DFT results

HfTiSe4 (P21/c), at 6 GPa; MACE-MPA-0 (machine-learned potential); mean atomic volume 21.7 A^3/atom